DFT results

compound & symmetry & case & method & result \\
\hline
tetragonal Fe2MnNZn & P4/mmm & +1% biaxial strain parallel to (110) & HSE06 hybrid DFT & DOS near E_F (about ±0.2 eV) 0.227 states/eV per atom; spin polarization around the Fermi energy -51.55 %; maximum local spin moment 3.525 Bohr magnetons; strain energy per atom -0.063 meV/atom; average in-plane normal stress (+ tensile, − compressive) 0.932 GPa \\
CdSnTe2 & R-3m & on the lattice of PbSnTe2 & BEEF-vdW & DOS near E_F (about ±0.2 eV) 0.187 states/eV per atom \\
tetragonal Pd3Pt4Si & I4/mmm & under +3.38% shear between [110] and [001] & r2SCAN+SOC & DOS near E_F (about ±0.2 eV) 0.898 states/eV per atom \\
orthorhombic MoN2Zr & Pmmn & lattice parameters set to ZrTiN2 values & HSE06 hybrid DFT & DOS near E_F (about ±0.2 eV) 0.476 states/eV per atom \\